* bare Si(100), with buckled dimers (p(2×2)), surface Si atom (bonded to 3 Si, and to Si of the adsorbate; 0.3 Å below the adsorbate-free surface's top heavy atom) beside reacted SiH3(NMe2) (split into SiH3 (on Si) and C2H6N (on Si)), coverage 0.85 per nm²: HSE06 ΔSCF on r²SCAN+rVV10 geometries (remark: its lab check passed, but had no case like this; other products may be lower) Si 2p3/2 core ionization energy (relative to the vacuum level of the surface with no adsorbate, calibrated using one experimental peak) 104.19 eV, ΔEB(Si 2p3/2) relative to the substrate line -0.10 eV
* amorphous SiO2 with 4.1 Si-CH3 per nm², Si atom (in a molecule with no bond to the surface; bonded to 3 O and C) of intact adsorbed (3-aminopropyl)triethoxysilane, coverage 0.69 per nm²: HSE06 ΔSCF on r²SCAN+rVV10 geometries (remark: its lab check passed, but had no case like this; one small patch, and a learned potential made the glass) Si 2p3/2 core ionization energy (relative to the vacuum level of the surface with no adsorbate, calibrated using one experimental peak) 106.45 eV, ΔEB(Si 2p3/2) relative to the substrate line -1.66 eV